Calculated properties

At the DFT (r2SCAN) level, Cu3Mn2Pt3 [#47] shows a formation enthalpy of -0.41 eV atom⁻¹.
At the DFT (r2SCAN) level, IrKO6Ru [#149] shows a formation enthalpy of -1.10 eV atom⁻¹.
At the DFT (r2SCAN) level, Cs2KEuF6 [P-1] shows a formation enthalpy of -3.38 eV atom⁻¹.
According to DFT (r2SCAN), Pt3SiSr [#12] has a formation enthalpy of -0.87 eV atom⁻¹.